Simulation summary

Q: What does transition-state theory on rev-vdW-DF2//r²SCAN+rVV10 give for the reaction Ru(chd)(CO)3 → C9H7O3Ru* + H* (by C-H scission, on the surface's metal atoms; Ru(chd)(CO)3 = tricarbonyl(1,3-cyclohexadiene)ruthenium) at a full inhibitor layer of butanethiol (bound by BuSH → C4H9S* + ½ H2; 5.6 per nm²) on clean TiN (100) facet (in-plane cell area 1.78 nm², pressure of the gas 10 Pa) (remark: not checked against measurements; from a constrained structure, not a true saddle; its electronic state is in doubt; the inhibitors move aside, over an unknown barrier; the reference layer relaxed to a lower form; with estimated vibrations)?
A: The Arrhenius activation energy of the reaction from the adsorbed state (250 °C) is 5.49 eV and the log10 of the rate constant of the reaction from the adsorbed state in s⁻¹ (250 °C) is -40.6.

Task: estimate the GGA-PBEsol result for wurtzite GaN with 12.5% Li and 25% Ti on the cation sublattice (zero external stress, random alloy modelled by one Ga30Ti12Li6N48 SQS) (remark: not checked against measurements; functionals disagree widely).
Answer: electromechanical coupling kt² 5.0 %

Task: estimate the B2GP-PLYP-D3(BJ)//ωB97X-D3(BJ) result for the gas-phase ion-pair formation e⁻ + nBuSH → nPr⁺ (rearranged) + CH2SH⁻ + e⁻ (parent molecule: 1-butanethiol) (remark: not checked against measurements).
Answer: thermochemical threshold energy at 0 K 10.12 eV

Task: estimate the r²SCAN-D4//PBE0-D3(BJ) result for the gas-phase reaction WO(OEt)4 → WO(OEt)3 + OEt (remark: not checked against measurements).
Answer: bond dissociation enthalpy at 298 K 365.7 kJ/mol

Task: estimate the r²SCAN+rVV10 with PBEsol's Born charges and ε∞ result for perovskite SrTiO3 with 1 Ta for Ti and 1 N for O in 4 formula units (lowest arrangement found, stress-free, space group P4, pseudocubic axes a ≤ b ≤ c, single domain at 0 K and fixed strain) (remark: this method missed its lab check; the cell is polar, so this may be a frozen ferroelectric's response; omits the quantum motion that keeps real SrTiO3 non-polar).
Answer: permittivity between fields of ±1 MV/cm (along b) 133, polarization induced by 1 MV/cm (along b) 11.72 μC/cm² and energy density stored at 1 MV/cm (along b) 5.18 J/cm³

Task: estimate the r²SCAN+rVV10 result for β-Si3N4(0001) with 6.0 NH2 and 6.0 NH per nm², after adsorbing 1.3 HCl per nm² (1.50 nm² surface cell).
Answer: number of broken back bonds in the cell 0.0

Task: estimate the r²SCAN ΔSCF on r²SCAN+rVV10 geometries result for an Al atom (bonded to 3 Cl, and to N of the surface) of intact adsorbed AlCl3 on distorted, bare (100) slab of cubic TaN (adsorbate coverage of 0.65 per nm²) (remark: not checked against measurements; the thin slab distorts; the surface is metastable, as it has a lower form; the slab is probably too thin, so it may be 0.4 eV off).
Answer: core-level Al 2p3/2 binding-energy shift (relative to Al bonded to 3 Cl in gaseous AlCl3, after adding the adsorbate-free surface's work function) -3.88 eV, initial-state part of the Al 2p3/2 shift (relative to Al bonded to 3 Cl in gaseous AlCl3, after adding the adsorbate-free surface's work function) -1.50 eV and final-state (screening) part of the Al 2p3/2 shift (relative to Al bonded to 3 Cl in gaseous AlCl3, after adding the adsorbate-free surface's work function) -2.38 eV

Q: What does PBE0-D3(BJ)/SMD//B3LYP-D4 give for hydrolytic cleavage of the gallium–phosphorus bond of the GaP model compound Ga(OH)2(H2O)-PH2 by H3O⁺ in aqueous acid (hydrolysis in 1 M etchant with 6 extra explicit solvent waters) (remark: this method missed its lab check; in ωB97M-V/SMD it lies below a neighboring minimum, so is no barrier from that side; includes the metal's uptake of water; the metal may hold too few waters)?
A: The Gibbs energy of the second transition state relative to the separated reactants (Ga-P breaks, 25 °C) is -11.1 kJ/mol.

Task: estimate the r²SCAN result for monoclinic (P21/c) HfO2 with Ca on 3.12% of the cation sites and compensating vacancies on 1.56% of the O sites (clamped to the polar phase's (111) plane at -1% biaxial strain, in its own lowest orientation, one quasi-random Hf31CaO63 cell) (remark: not checked against measurements; the monoclinic phase is strongly distorted).
Answer: energy relative to the polar Pca21 film 15.8 meV per formula unit

Q: What does PBE0-D3(BJ)/SMD//B3LYP-D4 give for the rupture of the Si–O bond of SiF3-OSi(NH2)3 (a model cluster for silicon oxynitride) by a water molecule with the aid of H3PO4 in aqueous solution (explicit solvation by 3 further H2O, 1 mol dm⁻³ etchant, associative mechanism as an alternative to the lowest route found) (remark: this method missed its lab check; rough, as a constrained structure stands in for a saddle)?
A: The Gibbs energy barrier at 25 °C (largest rise from the reactants or any minimum reached first) is 43.8 kJ/mol.

Q: What does PBEsol ΔSCF on r²SCAN+rVV10 geometries give for a C atom (bonded to 3 H and C, and to Ti of the surface) of intact adsorbed AlEt3 on clean (001)-oriented C54 TiSi2 surface (adsorbate coverage of 0.64 per nm²) (remark: not checked against measurements; the thin slab distorts; the surface is metastable, as it has a lower form)?
A: The core-level C 1s binding-energy shift (relative to C bonded to 3 H and C in gaseous AlEt3, after adding the adsorbate-free surface's work function) is -1.64 eV.

Q: What does ωB97M-V//ωB97X-D3(BJ) give for the reaction AlHCl(g) + e⁻ → AlH⁺(g) + Cl(g) + 2e⁻ (remark: not checked against measurements)?
A: The thermochemical threshold energy at 0 K is 11.73 eV.

Task: estimate the HISS result for tungsten on the hafnium site in ordered Hf0.5Zr0.5O2 in Pc (spin-polarized, total moment 0 μB at charge state +2 and 1 μB at charge state +1) (remark: the host also self-traps holes; such values missed their lab check).
Answer: emission width at 0 K (hole capture at charge +1) 0.55 eV

Q: What does r²SCAN+rVV10 give for polar orthorhombic ZrO2 (space group Pca2_1) with 12.5% of the cations replaced by Ga and 12.5% by Ta (zero external stress, random alloy modelled by one Zr24Ga4Ta4O64 SQS) (remark: linear only in small fields)?
A: The mean static permittivity (at fixed strain) is 33.2, the static permittivity along the long axis a (at fixed strain) is 20.4, the static permittivity along b (at fixed strain) is 33.4 and the static permittivity along the polar axis c (at fixed strain) is 45.8.

Task: estimate the r²SCAN+rVV10 result for tetragonal (P42/nmc) Hf0.5Zr0.5O2 with Mn on 6.25% of the cation sites and compensating vacancies on 3.12% of the O sites (stress-free, one quasi-random Hf15Zr15Mn2O62 cell).
Answer: effective coordination number of O 3.4 and mean bond length of O 2.144 Å

Q: What does B2GP-PLYP-D3(BJ)//ωB97X-D3(BJ) give for gas-phase negative ion formation via e⁻ + NbF2Cl3 → NbF2Cl2 + Cl⁻ (remark: not checked against measurements)?
A: The thermochemical threshold energy at 0 K is -0.20 eV.